Computed values

the manganese-containing Σ = 3 (111)[1-10] symmetrical tilt (coherent twin) boundary in face-centred cubic Cu (substituting for Cu, 1.51 solute atoms per nm²) was studied in r2SCAN + Landauer transport (remark: this method missed its lab check on pure metals' clean boundaries; the solute hardly binds there; the solute's site lies off the boundary plane; what a magnetic solute adds depends strongly on the functional; may not be converged), where its spin-resolved specific resistance (spin up) equals 0.0590 fΩ m² and its spin-down channel area-specific resistance equals 0.234 fΩ m².

Within PBEsol + Landauer transport, Co_Al substitution at the Σ3 (112)[1-10] STGB in CsCl-type NiAl (2.49 solute atoms per nm²) (remark: the same calculation in r2SCAN missed its lab check on pure metals' clean boundaries; the functionals differ widely on the added resistance; what a magnetic solute adds depends strongly on the functional; may not be converged) is found to have a spin-resolved specific resistance (spin up) of 0.731 fΩ m² and a spin-down channel area-specific resistance of 1.22 fΩ m².

the Σ33 (714)[11-2] symmetric tilt grain boundary in CsCl-type RuAl was studied in LDA + Landauer transport (remark: the same calculation in r2SCAN missed its lab check on pure metals' clean boundaries; its magnetic state is unsure), where its spin-resolved specific resistance (spin up) equals 2.04 fΩ m² and its spin-down channel area-specific resistance equals 2.04 fΩ m².

Within LDA + Landauer transport, Co at the Σ11 (113)[1-10] STGB in fcc Rh (substituting for Rh, 2.78 solute atoms per nm²) (remark: the same calculation in r2SCAN missed its lab check on pure metals' clean boundaries; what a magnetic solute adds depends strongly on the functional; may not be converged) is found to have a spin-resolved specific resistance (spin up) of 0.521 fΩ m² and a spin-down channel area-specific resistance of 0.454 fΩ m².

the (11-27)[1-100] symmetric tilt grain boundary in hcp Ti was studied in PBEsol + Landauer transport (remark: the same calculation in r2SCAN missed its lab check; a lower structure may exist; may depend on the cell's size; its magnetic state is unsure), where its spin-resolved specific resistance (spin up) equals 6.61 fΩ m² and its spin-down channel area-specific resistance equals 6.60 fΩ m².

the Σ5 (201) twin boundary in B20 CoSi was studied in LDA + Landauer transport (remark: the same calculation in r2SCAN missed its lab check on pure metals' clean boundaries; sensitive to the cell, as the crystal has few channels; its magnetic state is unsure), where its spin-resolved specific resistance (spin up) equals 70.9 fΩ m² and its spin-down channel area-specific resistance equals 70.9 fΩ m².

Within r2SCAN + Landauer transport, Co at the (10-13)[1-210] symmetric tilt grain boundary in hcp Ru (substituting for Ru, 1.5 solute atoms per nm²) (remark: this method missed its lab check on pure metals' clean boundaries; the functionals differ widely on the added resistance; what a magnetic solute adds depends strongly on the functional; the functionals differ on the solute's moment; may not be converged) is found to have a spin-resolved specific resistance (spin up) of 0.723 fΩ m² and a spin-down channel area-specific resistance of 0.650 fΩ m².

Mn at the Σ9 (114)[1-10] symmetric tilt grain boundary in bcc Mo (substituting for Mo, 1.19 solute atoms per nm²) was studied in LDA + Landauer transport (remark: the same calculation in r2SCAN missed its lab check on pure metals' clean boundaries; what a magnetic solute adds depends strongly on the functional; the functionals differ on the solute's moment; may not be converged; its magnetic state is unsure), where its spin-resolved specific resistance (spin up) equals 1.62 fΩ m² and its spin-down channel area-specific resistance equals 1.62 fΩ m².